Simulation summary

Ag₂GaBS₄ (I-4) by r2SCAN0 => total magnetic moment per atom 0.0 Bohr magnetons per atom